HSE06 + spin-orbit coupling gives CB electrons in Ba₃CrO₆ (space group Cmc2₁, orthorhombic) (remark: The electrons are so heavy that they may hop rather than move in bands, which the calculation assumes) a thermopower at 600 K for a doping level of 1e+18 cm⁻³ of -810 uV/K, a thermopower at 600 K for a doping level of 1e+19 cm⁻³ of -612 uV/K, a thermopower at 600 K for a doping level of 1e+20 cm⁻³ of -413 uV/K and a thermopower at 600 K for a doping level of 1e+21 cm⁻³ of -213 uV/K.

r2SCAN + spin-orbit coupling gives electrons in HgCdSe2 (space group Pmn21) (remark: The undoped crystal's own electrons and holes change the coefficient by 10 μV/K or more up to 10¹⁸ per cm³ at 600 K and up to 10¹⁹ at 900 K, and the second set's often at heavier doping and lower temperature too. Those values hang on the gap, and on giving electrons and holes the same relaxation time. r2SCAN usually makes a gap too narrow. HSE06 gives these bands a gap of 0.56 eV) a thermopower at 600 K for a doping level of 1e+18 cm⁻³ of -125 uV/K and a thermopower at 600 K for a doping level of 1e+19 cm⁻³ of -80 uV/K.

r2SCAN + spin-orbit coupling predicts that holes in Cs₂PtI₆ (space group Fm-3m, cubic) (remark: The undoped crystal's own electrons and holes change the coefficient by 10 μV/K or more up to 10¹⁹ per cm³ at 600 K and up to 10²⁰ at 900 K, and the second set's often at heavier doping and lower temperature too. Those values, of which some even have their sign reversed, hang on the gap, and on giving electrons and holes the same relaxation time. r2SCAN usually makes a gap too narrow. HSE06 gives these bands a gap of 1.04 eV) has a thermopower at 600 K for a doping level of 1e+18 cm⁻³ of -8 uV/K, a thermopower at 600 K for a doping level of 1e+19 cm⁻³ of 464 uV/K, a thermopower at 600 K for a doping level of 1e+20 cm⁻³ of 303 uV/K and a thermopower at 600 K for a doping level of 1e+21 cm⁻³ of 144 uV/K.

hybrid DFT (HSE06) predicts that CB electrons in Sn₂WO₅ (space group P2₁/c, monoclinic) has a thermopower at 600 K for a doping level of 1e+18 cm⁻³ of -663 uV/K, a thermopower at 600 K for a doping level of 1e+19 cm⁻³ of -465 uV/K, a thermopower at 600 K for a doping level of 1e+20 cm⁻³ of -268 uV/K and a thermopower at 600 K for a doping level of 1e+21 cm⁻³ of -85 uV/K.

HSE06 + spin-orbit coupling gives CB electrons in Sb₂Se₃ (space group R-3c, rhombohedral) a thermopower at 600 K for a doping level of 1e+18 cm⁻³ of -126 uV/K, a thermopower at 600 K for a doping level of 1e+19 cm⁻³ of -374 uV/K, a thermopower at 600 K for a doping level of 1e+20 cm⁻³ of -227 uV/K and a thermopower at 600 K for a doping level of 1e+21 cm⁻³ of -79 uV/K.

HSE06 + spin-orbit coupling gives holes in Cs₂LiScCl₆ (space group R-3m, rhombohedral) a thermopower at 600 K for a doping level of 1e+18 cm⁻³ of 795 uV/K, a thermopower at 600 K for a doping level of 1e+19 cm⁻³ of 597 uV/K, a thermopower at 600 K for a doping level of 1e+20 cm⁻³ of 402 uV/K and a thermopower at 600 K for a doping level of 1e+21 cm⁻³ of 223 uV/K.

r2SCAN + spin-orbit coupling gives CB electrons in AgGa(SO₄)₂ (space group C2/m, monoclinic) a thermopower at 600 K for a doping level of 1e+18 cm⁻³ of -491 uV/K, a thermopower at 600 K for a doping level of 1e+19 cm⁻³ of -296 uV/K and a thermopower at 600 K for a doping level of 1e+20 cm⁻³ of -122 uV/K.

HSE06 + spin-orbit coupling gives holes in lautite (CuAsS) a thermopower at 600 K for a doping level of 1e+18 cm⁻³ of 482 uV/K, a thermopower at 600 K for a doping level of 1e+19 cm⁻³ of 341 uV/K, a thermopower at 600 K for a doping level of 1e+20 cm⁻³ of 180 uV/K and a thermopower at 600 K for a doping level of 1e+21 cm⁻³ of 80 uV/K.